DFT results

Calculations on CHCHCHC adsorbed on Al/Cu-terminated θ-CuAl2(101) with r²SCAN+rVV10//rev-vdW-DF2 (remark: the same calculation in rev-vdW-DF2 missed its lab check) yield a formation energy (against CH4(g) and H2(g)) of 5.98 eV.
Calculations on As on Si's site near the interface of SiO2 on Si0.75Ge0.25(001) strained to Si (1.2 Å into the amorphous SiO2 from interface 1, at a site bonded to 4 O, Fermi level at the VBM of Si0.75Ge0.25, against grey As and Si) with HSE06 (remark: one site in one model; includes a wider rearrangement of the stack; not checked against measurements) yield a formation energy (charge +1) of 5.17 eV and a formation energy (charge 0) of 5.49 eV.
With HSE06, we obtain for interstitial N near the interface of amorphous Al2O3 on amorphous InGaZnO4 (1.1 Å into the amorphous InGaZnO4 from interface 1, bonded to 1 Ga + 2 O at charge +3, bonded to 1 Al + 1 Ga + 1 O + 1 Zn at charge -1, Fermi level at the VBM of amorphous InGaZnO4, against N2 molecules) (remark: one site in one model; not converged with the cell's size; not checked against measurements) a formation energy (charge +3) of -3.39 eV.
Calculations on F on O's site in amorphous In-Ga oxide (In:Ga = 1:5) (at an O site originally bonded to Ga at 1.84 Å, Ga at 1.90 Å, Ga at 1.98 Å, Fermi level at the conduction band minimum, against ½F2 and ½O2) with DD-PBE0 (remark: a learned potential made the glass; not checked against measurements; one site in one model) yield a formation energy (charge +1) of 0.11 eV.